{"compound": "C24H26N2O2Si2", "space_group": "P-1", "method": "r2SCAN+rVV10", "mean electron effective mass [m_e]": 6.70}